DFT results

compound, space group, system, theory, remark, result
sinoite (disilicon dinitride oxide), -, "Co_Si center, total spin moment of 5 μB in the 0 charge state and 4 μB in the -1 charge state", r²SCAN, -, configuration-coordinate difference ΔQ between the q = 0 and q = -1 equilibrium geometries 1.16 amu^½ Å; peak atomic displacement for the 0/-1 charge-state pair 0.13 angstrom
alpha-alumina, R-3c, "V_O–F_O complex, total spin moment of 1 μB in the +2 charge state and 0 μB in the +1 charge state", HISS, the pair isn't bound at some charges, configuration-coordinate difference ΔQ between the q = +2 and q = +1 equilibrium geometries 1.99 amu^½ Å; peak atomic displacement for the +2/+1 charge-state pair 0.22 angstrom
antiferrodistortive strontium titanate, -, "Os_Ti center, total spin moment of 0 μB in the +4 charge state and 1 μB in the +3 charge state", HISS, an unsure charge correction; depends on the cell's size; may include a distortion of the host itself, configuration-coordinate difference ΔQ between the q = +4 and q = +3 equilibrium geometries 1.61 amu^½ Å; peak atomic displacement for the +4/+3 charge-state pair 0.07 angstrom
diamond cubic silicon, -, "Sn_Si–Al_Si complex, total spin moment of 1 μB in the 0 charge state and 0 μB in the -1 charge state", DD-r2SCAN, the pair isn't bound at some charges, configuration-coordinate difference ΔQ between the q = 0 and q = -1 equilibrium geometries 1.21 amu^½ Å; peak atomic displacement for the 0/-1 charge-state pair 0.06 angstrom